First-principles data

We ran PET-OMat-S (machine-learned potential) on a beryllium atom occupying a cadmium lattice site (BeCd) in chalcopyrite CdGeAs2 (1 out of 8) and found that its energy of substitution is 0.2 eV.
When a nitrogen atom occupying an oxygen lattice site (NO) in rubidium barium oxide Rb2BaO2 [C2/m, monoclinic] (1 out of 14) is calculated with vdW-DF-cx (remark: doubtful: it includes the strain energy of another functional's geometry), the energy of substitution is 5.4 eV.
When a gold atom occupying a palladium lattice site (AuPd) (next to 4 Hf and 8 Pd) in intermetallic ScHfPd6 [P4/mmm, tetragonal] (1 out of 24) is calculated with MACE-MPA-0 (machine-learned potential), the energy of substitution is 0.4 eV.
We ran HSE06 on a zinc atom occupying a platinum lattice site (ZnPt) (site 2 of 4) in intermetallic Zr2NbPt9 [P4/mmm, tetragonal] (1 out of 18) and found that its energy of substitution is 2.0 eV.
We ran WC on a carbon atom occupying an oxygen lattice site (CO) (site 3 of 4) in h-InYO3 (1 out of 18) (remark: doubtful: it includes the strain energy of another functional's geometry) and found that its energy of substitution is 8.7 eV.
When a cadmium atom occupying a gallium lattice site (CdGa) in scandium nickel gallium germanide Sc2Ni4GaGe3 [P-4m2, tetragonal] (1 out of 4) is calculated with PET-MAD-S 1.6 (machine-learned potential), the energy of substitution is 1.3 eV.
We ran r2SCAN+SOC on an arsenic atom occupying a palladium lattice site (AsPd) in palladium selenide PdSe2 [Pa-3, cubic] (1 out of 8) (remark: doubtful: it includes the strain energy of another functional's geometry) and found that its energy of substitution is 1.5 eV.
When a chromium atom occupying a titanium lattice site (CrTi) in tetragonal perovskite TiPbO3 (1 out of 8) is calculated with HSE06 (remark: doubtful: it includes the strain energy of another functional's geometry), the energy of substitution is 4.8 eV.
We ran HSE06 on an aluminum atom occupying a nickel lattice site (AlNi) in hexagonal perovskite NiBaO3 (1 out of 6) and found that its energy of substitution is -3.4 eV.
We ran r2SCAN+SOC on a hafnium atom occupying a scandium lattice site (HfSc) (site 1 of 3) in ZrSc3Ge2C2 [P3m1, trigonal] (1 out of 12) (remark: doubtful: it includes the strain energy of another functional's geometry) and found that its energy of substitution is -0.4 eV.
We ran HSE06 on Mg substituting for Ti (6-fold site) in TiO [P-62m] (1 in 18) and found that its energy of substitution is 1.2 eV.
When a zirconium atom occupying a lanthanum lattice site (ZrLa) in intermetallic LaYBi [I4/mmm, tetragonal] (1 out of 10) is calculated with LDA (remark: doubtful: it includes the strain energy of another functional's geometry), the energy of substitution is 0.6 eV.
When S substituting for P (site 1 of 3) in Ca2Ir3RhP4 [C222] (1 in 12) is calculated with HSE06, the energy of substitution is 0.8 eV.
We ran r2SCAN on a zirconium atom occupying a calcium lattice site (ZrCa) in intermetallic CaMgLa2 [P4/mmm, tetragonal] (1 out of 8) and found that its energy of substitution is 1.0 eV.
We ran PBEsol on Ni substituting for Rh in TaMn4Rh [F-43m] (1 in 4) and found that its energy of substitution is 0.7 eV.
We ran PET-OMat-S (machine-learned potential) on a phosphorus atom occupying a tellurium lattice site (PTe) in lanthanum indium telluride La5InTe4 [I4/m, tetragonal] (1 out of 16) and found that its energy of substitution is 0.0 eV.
We ran r2SCAN on a carbon atom occupying a boron lattice site (CB) in magnesium rhodium aluminum boride Mg2Rh5AlB2 [P4/mbm, tetragonal] (1 out of 8) and found that its energy of substitution is 1.9 eV.
When Au substituting for Sn (3-fold site) in Sn3O4 [P21/c] (1 in 12) is calculated with HSE06 (remark: doubtful: it includes the strain energy of another functional's geometry), the energy of substitution is 4.5 eV.
When Cd substituting for Ga (3-fold site) in Ga2B5N6As [Cm] (1 in 6) is calculated with r2SCAN (remark: doubtful), the energy of substitution is 2.6 eV.
When a selenium atom occupying a tellurium lattice site (SeTe) (5-fold site) in lanthanum telluride La4Te7 [Cmm2, orthorhombic] (1 out of 21) is calculated with PET-MAD-S 1.6 (machine-learned potential), the energy of substitution is -0.5 eV.
We ran SOGGA on W substituting for Sc in ScS [P63/mmc] (1 in 16) and found that its energy of substitution is 4.8 eV.
We ran PET-OMat-S (machine-learned potential) on Sb substituting for Ge in CaGe2P2 [R-3m] (1 in 14) (remark: doubtful: it includes the strain energy of another functional's geometry) and found that its energy of substitution is 0.6 eV.
When a chlorine atom occupying an oxygen lattice site (ClO) (next to 2 Ru) in barium tantalum ruthenium oxide Ba2TaRuO6 [Cmmm, orthorhombic] (1 out of 18) is calculated with SevenNet-0 (machine-learned potential), the energy of substitution is 1.6 eV.
We ran PBEsol on a niobium atom occupying a tantalum lattice site (NbTa) (next to 4 Mo and 4 W) in ordered TaW0.75Mo0.25 [Pmmm, orthorhombic] (1 out of 16) and found that its energy of substitution is 0.1 eV.